We ran r2SCAN+U on CuMn2(PO4)2 (space group P2_1/c, monoclinic) and found that its calculated minimum vertical gap between the valence and conduction bands is 1.07 eV. We ran hybrid DFT (HSE06) on perovskite sodium magnesium hydride and found that its calculated minimum vertical gap between the valence and conduction bands is 4.56 eV. We ran DFT (r2SCAN) on Zn2Si2AsP3 (space group C2, monoclinic) and found that its calculated minimum vertical gap between the valence and conduction bands is 1.49 eV. We ran hybrid DFT (HSE06) on MgVO3 (space group Cmcm, orthorhombic) and found that its calculated minimum vertical gap between the valence and conduction bands is 4.14 eV. We ran hybrid DFT (HSE06) on GaSiO3 (space group P-31m, trigonal) and found that its calculated minimum vertical gap between the valence and conduction bands is 5.52 eV. We ran DFT (r2SCAN) on cadmium thiochromite thiospinel and found that its calculated minimum vertical gap between the valence and conduction bands is 1.43 eV and its calculated E_gap with SO coupling is 1.31 eV. When CdCr2S4 (Fd-3m) is measured, the optical gap is 1.57 eV (spinel, optical measurements). When huntite (CaMg3(CO3)4) is calculated with hybrid DFT (HSE06), the calculated minimum vertical gap between the valence and conduction bands is 7.04 eV. We ran hybrid DFT (HSE06) on Rb2Pb2O3 (space group I213) and found that its calculated minimum vertical gap between the valence and conduction bands is 2.52 eV and its calculated E_gap with SO coupling is 1.83 eV.